{"formula": "HfZrTi2O8", "sg": "C222", "xc": "PBEsol", "remark": "doubtful: the cell and its end members may not have kept one structure", "energy of mixing ΔE_mix (reference states: HfTiO4 and ZrTiO4, both in space group I-4m2) [meV atom⁻¹]": 0.648}